H atom loss from gaseous AsH(NH₂) to form As(NH₂) by r²SCAN-D4//ωB97X-D3(BJ) (remark: not checked against measurements; a ground state's spin is unsure) => bond dissociation energy at 0 K 2.88 eV
the gas-phase dissociation ZrF3Cl → ZrF2Cl + F by CCSD(T)//ωB97X-D3(BJ) (remark: not checked against measurements) => bond dissociation energy at 0 K 6.67 eV
the gas-phase dissociation P(tBu) → P + tBu by r²SCAN-D4//ωB97X-D3(BJ) (remark: not checked against measurements) => bond dissociation energy at 0 K 2.26 eV
O atom loss from gaseous WOCl₄(OH₂) to form WCl₄(OH₂) by PBE0-D3(BJ)//ωB97X-D3(BJ) (remark: not checked against measurements) => bond dissociation energy at 0 K 5.83 eV
O atom loss from gaseous HSO₂ to form S(O)H by PBE0-D3(BJ)//ωB97X-D3(BJ) (remark: not checked against measurements) => bond dissociation energy at 0 K 3.81 eV
gas-phase dissociation Mo(iPrCp)2H → Mo(iPrCp)2 + H by PBE0-D3(BJ)//ωB97X-D3(BJ) (remark: not checked against measurements) => bond dissociation energy at 0 K 2.56 eV
Ru–NH₂ bond cleavage in gas-phase Ru(NH₂) by r²SCAN-D4//ωB97X-D3(BJ) (remark: not checked against measurements; an atom's spin-orbit lowering may be too small) => bond dissociation energy at 0 K 2.69 eV
HfCl₃(OCH₂CF₃) → HfCl₃ + OCH₂CF₃ (gas phase) by r²SCAN-D4//ωB97X-D3(BJ) (remark: not checked against measurements) => bond dissociation energy at 0 K 5.20 eV
gas-phase dissociation Mo(NtBu)H → MoH + NtBu by PBE0-D3(BJ)//ωB97X-D3(BJ) (remark: not checked against measurements) => bond dissociation energy at 0 K 3.88 eV
gas-phase dissociation InMe(SiMe3) → InMe + SiMe3 by B2GP-PLYP-D3(BJ)//ωB97X-D3(BJ) (remark: not checked against measurements) => bond dissociation energy at 0 K 1.08 eV
the gas-phase dissociation GaCl2(NEt2) → GaCl(NEt2) + Cl by r²SCAN-D4//ωB97X-D3(BJ) (remark: not checked against measurements) => bond dissociation energy at 0 K 4.28 eV
gas-phase dissociation TiEt → Ti + C2H5 by B2GP-PLYP-D3(BJ)//ωB97X-D3(BJ) (remark: not checked against measurements; a ground state's spin is unsure) => bond dissociation energy at 0 K 1.74 eV